Calculated properties

HSE predicts that Bi4CoFe3O12 [P1] has a calculated band gap E_g of 2.63 eV.
HSE gives Sr4PS2Cl [I4/mmm] a calculated band gap E_g of 1.95 eV.
HSE predicts that LaZr3N4 [P6_3/mmc] has a calculated band gap E_g of 0.00 eV.
HSE gives Sc2NiP2 [P6_3/mmc] a calculated band gap E_g of 0.00 eV.
r²SCAN gives CuIrS2 [C2/m] a calculated band gap E_g of 0.50 eV.
r²SCAN+rVV10 gives Ba8Sb5S [I-4] a calculated band gap E_g of 0.00 eV.
HSE predicts that double perovskite NiMnIn2O6 has a calculated band gap E_g of 2.74 eV.
r²SCAN predicts that Cr2FePd9 [P4/mmm] has a calculated band gap E_g of 0.00 eV.
r²SCAN predicts that MoCr5Rh6 [P2/m] has a calculated band gap E_g of 0.00 eV.
HSE gives NaInCl3 [R3] a calculated band gap E_g of 3.43 eV.
HSE predicts that Mo3SCl7 [P3m1] has a calculated band gap E_g of 2.26 eV.
HSE gives SrAu6Ge [R-3m] a calculated band gap E_g of 0.00 eV.
HSE gives LaRhTe [F-43m] a calculated band gap E_g of 1.25 eV.
HSE predicts that SrCa2Se3 [P-3m1] has a calculated band gap E_g of 2.97 eV.
HSE gives ThZnPN [R-3m] a calculated band gap E_g of 1.81 eV.
HSE predicts that AgHgCl [Pmn2_1] has a calculated band gap E_g of 0.31 eV.
HSE predicts that NaGa2VO6 [C2/c] has a calculated band gap E_g of 4.37 eV.
GW (G0W0 from r²SCAN) predicts that Mg2Sn3O8 [P6_3mc] has a calculated band gap E_g of 4.71 eV.
HSE gives La3WO6(BO3) [P6_3] a calculated band gap E_g of 4.86 eV.
HSE gives Ag6CrSiO8 [I4_1/amd] a calculated band gap E_g of 0.68 eV.
HSE predicts that Pd3PtBi2 [Immm] has a calculated band gap E_g of 0.00 eV.
HSE gives KNaOsF6 [P312] a calculated band gap E_g of 2.32 eV.
HSE gives BaAg2F8 [I422] a calculated band gap E_g of 3.76 eV.
HSE predicts that LaAlF6 [Fm-3m] has a calculated band gap E_g of 9.27 eV.